Calculated properties

Within LDA, cubic CH4 [I-43m] (at 1 GPa) (remark: doubtful: the pseudopotential, basis or grid may have caused an error) is found to have a hole mass (harmonic mean over directions) of 1.275 m_e.
Within r²SCAN, monoclinic AlBiO3 [C2/m] (+1% biaxial strain in the (001) plane) (remark: doubtful) is found to have a hole mass (harmonic mean over directions) of 3.080 m_e.
Within LAK, Ca4SbAsBr2 [I-4m2] is found to have a hole mass (harmonic mean over directions) of 0.663 m_e.
monoclinic C10Br8N2 [P21/c] was studied in optPBE-vdW (remark: doubtful), where its hole mass (harmonic mean over directions) equals 4.139 m_e.
inverse spinel Mg2TiO4 [Imma] (+3% biaxial strain in the (010) plane) was studied in PBEsol (remark: doubtful), where its hole mass (harmonic mean over directions) equals 1.198 m_e.
rhombohedral Al3SbO7 [R3m] (on the lattice of Al3PO7) was studied in LDA, where its hole mass (harmonic mean over directions) equals 2.030 m_e.
rhombohedral TiSnPtS6 [R3] (+1% biaxial strain in the (0001) plane) was studied in r²SCAN+D3(BJ), where its hole mass (harmonic mean over directions) equals 0.936 m_e, its energy relative to the unstrained cell equals 1.807 meV/atom and its mean in-plane stress, positive in tension equals 1.478 GPa.
triclinic C22H2F10O2Se3 [P-1] was studied in HISS (remark: doubtful), where its hole mass (harmonic mean over directions) equals 5.311 m_e.
Within PBEsol, trigonal MgCdZn2Te4 [P3m1] is found to have a hole mass (harmonic mean over directions) of 0.249 m_e.
Within PBEsol, Ba2PbSn2O7 [I4/mmm] (at 10 GPa) is found to have a hole mass (harmonic mean over directions) of 1.794 m_e.
Within PBEsol, Ta3N5 [Cmcm] (+1.5% uniaxial strain along [100]) is found to have a hole mass (harmonic mean over directions) of 0.545 m_e, an energy relative to the unstrained cell of 2.308 meV/atom and a uniaxial stress, positive in tension of 4.068 GPa.
orthorhombic GaScO3 [Cmcm] was studied in r²SCAN, where its hole mass (harmonic mean over directions) equals 1.293 m_e.
Within HSE06, HfGeN2O [Cc] (-0.5% biaxial strain in the (001) plane) (remark: doubtful) is found to have a hole mass (harmonic mean over directions) of 2.774 m_e.
ε-O (at 6 GPa) was studied in rev-vdW-DF2 (remark: doubtful), where its hole mass (harmonic mean over directions) equals 1.067 m_e.
α-WO3 [P4/ncc] (+0.75% uniaxial strain along [001]) was studied in r²SCAN (remark: doubtful), where its hole mass (harmonic mean over directions) equals 1.791 m_e.
orthorhombic LaScAl2O6 [Imm2] (+1.6% biaxial strain in the (001) plane, other dimensions held) was studied in PBEsol, where its hole mass (harmonic mean over directions) equals 1.143 m_e, its energy relative to the unstrained cell equals 6.554 meV/atom and its mean in-plane stress, positive in tension equals 6.636 GPa.
Within PBEsol, HgZn4Te5 [R3m] (-1% uniaxial strain along [0001]) is found to have a hole mass (harmonic mean over directions) of 0.153 m_e, an energy relative to the unstrained cell of 0.707 meV/atom and a uniaxial stress, positive in tension of -0.736 GPa.
InSbF6 [C2/m] (-1.5% uniaxial strain along [100]) was studied in LDA, where its hole mass (harmonic mean over directions) equals 1.082 m_e.
orthorhombic Lu2TiNbO7 [Cmcm] was studied in EV93 (remark: doubtful), where its hole mass (harmonic mean over directions) equals 3.774 m_e.
RbGeCl3 [R-3] was studied in r²SCAN, where its hole mass (harmonic mean over directions) equals 4.578 m_e.
Within LDA, rhombohedral S [R-3] (at 1.5 GPa) is found to have a hole mass (harmonic mean over directions) of 2.500 m_e.
monoclinic K2CN2 [C2/m] was studied in PBEsol (remark: doubtful), where its hole mass (harmonic mean over directions) equals 2.988 m_e.
Within r²SCAN+D3(BJ), trigonal Mg2Al2Te5 [P-3m1] is found to have a hole mass (harmonic mean over directions) of 0.931 m_e.
Within PBEsol, orthorhombic HfTi3O8 [Immm] (+1.6% uniaxial strain along [100]) is found to have a hole mass (harmonic mean over directions) of 2.096 m_e, an energy relative to the unstrained cell of 3.231 meV/atom and a uniaxial stress, positive in tension of 5.907 GPa.
triclinic Hf2ZrSnS8 [P1] was studied in r²SCAN+D3(BJ), where its hole mass (harmonic mean over directions) equals 0.868 m_e.
Within PBEsol, cubic LiYbTe2 [Fd-3m] is found to have a hole mass (harmonic mean over directions) of 0.326 m_e, a shear modulus (Hill average) of 24.45 GPa, a Young's modulus (Hill average) of 60.39 GPa, an energy relative to the R-3m order of 0.019 meV/atom, a Poisson's ratio (Hill average) of 0.235 and a longitudinal speed of sound in a polycrystal of 3.228 km/s.
Within r²SCAN+rVV10, orthorhombic YInPt2O7 [Imma] is found to have a hole mass (harmonic mean over directions) of 1.524 m_e.
CaAlCuS3 [Cmcm] was studied in r²SCAN, where its hole mass (harmonic mean over directions) equals 1.179 m_e.
orthorhombic HfZr2Pt4Bi4 [Ama2] was studied in PBEsol (remark: doubtful: the gap is so narrow that the bands may be inverted), where its hole mass (harmonic mean over directions) equals 0.361 m_e.
AlCuF6 [R-3] was studied in PBEsol (remark: doubtful), where its hole mass (harmonic mean over directions) equals 4.978 m_e.
trigonal PtSn4S8Se2 [P3m1] was studied in mBEEF, where its hole mass (harmonic mean over directions) equals 1.587 m_e.
orthorhombic Sn2MgO3 [Pmn21] (+2% biaxial strain in the (001) plane) was studied in BLYP, where its hole mass (harmonic mean over directions) equals 0.706 m_e.